When SrCu2O4 in I41/a is calculated with r²SCAN + spin-orbit coupling (remark: The undoped crystal's own electrons and holes change the coefficient by 10 μV/K or more up to 10¹⁸ per cm³ at 600 K and up to 10¹⁹ at 900 K, and the second set's often at heavier doping and lower temperature too. Those values, of which some even have their sign reversed, hang on the gap, and on giving electrons and holes the same relaxation time. r2SCAN usually makes a gap too narrow. HSE06 gives these bands a gap of 2.30 eV; The holes are so heavy that they may hop rather than move in bands, which the calculation assumes), the intrinsic electrical conductivity in the a direction divided by the relaxation time at 600 K is 0.00081 ×10¹⁸ per Ω m s, the intrinsic electrical conductivity in the a direction divided by the relaxation time at 900 K is 0.028 ×10¹⁸ per Ω m s, the σ_cc/τ at zero doping and T = 600 K is 0.00090 ×10¹⁸ per Ω m s and the σ_cc/τ at zero doping and T = 900 K is 0.036 ×10¹⁸ per Ω m s.